Simulation summary

formula  system  functional  remark  CQ(¹¹B) [MHz]  N↑ − N↓ in the atom's Voronoi cell [electrons]
c-BN  Mg at the B position, charge +1, spin 1, about C3v symmetry, nucleus: B with 4 N at 1.51 to 1.58 Å, 1.51 Å from the atom with the most spin, mean of 3 alike  r2SCAN on HSE06 geometries  probably depends on the cell's size  -0.35  -0.003